Simulation summary

Task: estimate the r2SCAN+SOC result for Hf replacing Ti in TiRh₄Zn₂Al (P4/mmm, #123) (1 out of 4).
Answer: energy of substitution -0.1 eV

Q: What does r2SCAN+rVV10 give for Mn substituting for Pd in TaPd (P4/nmm) (1 in 16)?
A: The energy of substitution is 1.6 eV.

Task: estimate the r2SCAN result for Cd replacing Al (4-fold site) in SrAl (Cmcm, #63) (1 out of 16).
Answer: energy of substitution -0.2 eV

Task: estimate the PET-MAD-S 1.6+D3(BJ) (machine-learned potential) result for In replacing Al in Ga₅AlSb₆ (Pmm2, #25) (1 out of 4).
Answer: energy of substitution 0.1 eV

Q: What does HSE06 give for W replacing Cr in beta-dichromium nitride (1 out of 18) (remark: doubtful: it includes the strain energy of another functional's geometry)?
A: The energy of substitution is -0.5 eV.

Task: estimate the PET-OMAD-S (machine-learned potential) result for S substituting for P (next to 1 Al and 3 Ga) in Ga2Al3N3P2 (R3m) (1 in 8).
Answer: energy of substitution -0.9 eV

Q: What does OFR2 give for Na replacing Cd in cadmium indate (I4₁/amd, #141) (1 out of 4) (remark: doubtful: it includes the strain energy of another functional's geometry)?
A: The energy of substitution is 1.1 eV.

Q: What does MS1 give for Br replacing At (site 1 of 4) in CdAt₃ (C2, #5) (1 out of 24) (remark: doubtful: it includes the strain energy of another functional's geometry)?
A: The energy of substitution is -0.3 eV.